DFT results

SrHf(BO<sub>3</sub>)<sub>2</sub> (R-3, No. 148) | DFT (PBE) | E<sub>f</sub> -2.96 eV atom⁻¹
RbKBr2 (Fm-3m) | r2SCAN0 | calculated band gap E<sub>g</sub> 6.34 eV